According to PBEsol, zinc blende AlN with Be on 12.5% of the cation sites and Ti on 12.5% of the cation sites (stress-free, one quasi-random Al36Be6Ti6N48 cell) (remark: not checked against measurements) has an energy relative to the wurtzite phase of 28.9 meV per formula unit. At the PBEsol level, zinc blende ZnS doped with 41.7% Cd on the cation sites (fully relaxed, single Zn₂₈Cd₂₀S₄₈ SQS) (remark: not checked against measurements) shows an energy relative to the wurtzite phase of -6.6 meV per formula unit.